Computed values

According to LDA, Cu4InAu3Sn4 in I-42m (remark: doubtful: it includes the strain energy of another functional's geometry) has an energy of mixing from CuInSn and CuAuSn in the P42/mmc structure of -10.62 meV/atom.